First-principles data

- [ReO3Cl(OH)(H2O)]⁻ in aqueous solution, distorted octahedral singlet complex: B3LYP-D4/C-PCM with no outer waters bond length from Re to Cl 2.614 Å, shortest bond length from Re to oxo 1.718 Å, longest bond length from Re to oxo 1.734 Å, bond length from Re to hydroxide 1.973 Å, bond length from Re to water 2.420 Å